Computed values

* Pt(MeCp)Me3 adsorbed on β-Si3N4(0001) with 6.0 NH2 and 6.0 NH per nm², molecular adsorption, coverage 0.67 nm⁻²: r²SCAN+rVV10 deformation energy of the surface 0.01 eV, deformation energy of the adsorbate 0.02 eV, interaction energy of the deformed adsorbate and surface -0.66 eV, nonlocal dispersion term of the adsorption energy -0.43 eV
* AlMe3 adsorbed on 4H-SiC(000-1), with one H on each top C atom, molecular adsorption, coverage 1.02 nm⁻²: r²SCAN+rVV10 deformation energy of the surface 0.00 eV, deformation energy of the adsorbate 0.01 eV, interaction energy of the deformed adsorbate and surface -0.46 eV, nonlocal dispersion term of the adsorption energy -0.31 eV